## trigonal Te (P3$_1$21, trigonal), Bi substitutional ($\mathrm{Bi_{Te}}$)
r2SCAN+rVV10 results
Q$_{Bader}$(Bi), q = -1: 0.47 e